A 2D sheet of GaCl (space group C2/m) (1L nanosheet) was studied in r²SCAN+D4, where its electron affinity equals 3.85 eV. The (100) surface of Pb5Se4Te (space group I4/mmm) (8.7 Å film) was studied in r²SCAN, where its electron affinity equals 3.60 eV. Within HISS+SOC, the (11-20) surface of Ca2AsI (space group R-3m) (8.7 Å film) is found to have an electron affinity of 2.28 eV. Within HSE06+D3, a 2D sheet of Ga₄TeSeS₂ (space group Pm) (3-layer slab) (remark: doubtful) is found to have an electron affinity of 3.49 eV. Within LDA, the (001) face of CaCs₂F₄ (space group I4/mmm) (slab thickness = 14.7 Å) is found to have an electron affinity of 0.77 eV. Within TM, the (100) surface of CaPtH4 (space group Immm) (7.7 Å film) is found to have an electron affinity of 3.59 eV. The (110) face of HgPb₂O₂Cl₂ (space group C2/m) (slab thickness = 7.3 Å) was studied in r²SCAN, where its electron affinity equals 3.62 eV. Within HSE06, the (11-20) surface of InAl4N2P3 (space group R3m) (7.3 Å film) is found to have an electron affinity of 3.90 eV. Within HSE06, the (101̄0) face of Al₃AsSb₂ (space group P6₃mc) (slab thickness = 3.7 Å) is found to have an electron affinity of 3.36 eV. A neutral Sn vacancy (VSn) (next to 6 S) in a sheet of Sn₄TeS₇ (36-atom host supercell) was studied in HISS+SOC (remark: doubtful), where its electron affinity equals 5.33 eV. Within HSE06, the (010) surface of Ba2Y2O5 (space group C2/m) (8.5 Å film) is found to have an electron affinity of 0.80 eV. Within AM05, the (11-20) surface of Hg3ZnSe2Te2 (space group R3m) (4.4 Å film) is found to have an electron affinity of 3.52 eV. The (11-20) surface of Cd4ZnSe5 (space group R3m) (4.2 Å film) was studied in r²SCAN, where its electron affinity equals 3.65 eV. The (11-20) surface of Na2ScO6I (space group R-3) (8.2 Å film) was studied in HSE06, where its electron affinity equals 4.71 eV. Within PBEsol, a neutral Pd-on-Se antisite in a sheet of PdSeO3 (40-atom cell) (remark: doubtful) is found to have an electron affinity of 4.71 eV. A 2D sheet of In₂BiSbTe₆ (space group Pm) (1L nanosheet) was studied in HSE06+D3, where its electron affinity equals 4.45 eV. The (100) surface of K2PtH4 (space group P42/mnm) (5.6 Å film) was studied in TM, where its electron affinity equals 1.51 eV. Within HISS, the (001) face of BaTeS₃ (space group Pnma) (slab thickness = 16.5 Å) is found to have an electron affinity of 2.49 eV. The (100) face of ZnHg₄Se₂Te₃ (space group Imm2) (slab thickness = 4.4 Å) was studied in r²SCAN, where its electron affinity equals 4.02 eV. Within r²SCAN+D3(BJ), a 2D sheet of In₂Po₅ is found to have an electron affinity of 3.61 eV. The (100) face of tetragonal SrCsCl₃ (slab thickness = 3.9 Å) was studied in r²SCAN+D3(BJ), where its electron affinity equals 1.67 eV. Within LDA, a sheet of WO2Cl2 (space group Cc) (2 layers) is found to have an electron affinity of 5.92 eV. The (010) surface of Lu2Si2O7 (space group P21/c) (5.3 Å film) was studied in PBEsol, where its electron affinity equals 2.96 eV. The (110) surface of Cs3Te2Se2 (space group P-1) (8.8 Å film) was studied in r²SCAN, where its electron affinity equals 2.20 eV. The (001) face of PbTe₂ (space group Pa3̄) (slab thickness = 7.6 Å) was studied in r²SCAN, where its electron affinity equals 3.42 eV. Within PBEsol, the (100) face of Pb₅SSe₃Te (space group I4mm) (slab thickness = 6.5 Å) is found to have an electron affinity of 4.08 eV. The (100) surface of Cu2HfS3 (space group P21/m) (12.1 Å film) was studied in HSE12s+SOC, where its electron affinity equals 4.09 eV. The (110) face of BeH₂ (space group I4̄2d) (slab thickness = 11.1 Å) was studied in LDA, where its electron affinity equals 2.46 eV. Within vdW-DF2, the (112̄0) face of Hg₂NaRbBr₆ (space group R3̄) (slab thickness = 10.7 Å) (remark: doubtful: the cells may differ in a second way, such as a distortion that only some of them made, so their differences needn't come from the stated change) is found to have an electron affinity of 4.56 eV. Within sX-LDA, the (100) surface of In3Al2P3As2 (space group Imm2) (6.1 Å film) is found to have an electron affinity of 4.86 eV. Within HSE06, the (100) face of Ga₃N₂P (space group C2) (slab thickness = 10.1 Å) is found to have an electron affinity of 4.02 eV. The (001) face of clinopyroxene ZnCaGe₂O₆ (slab thickness = 5.2 Å) was studied in HSE06, where its electron affinity equals 3.44 eV.